1. ordered Hg₀.₅Zn₀.₅SiAs₁.₅P₀.₅ [#7]: r2SCANh (remark: without LO-TO splitting) highest optical phonon frequency at Γ 453 cm⁻¹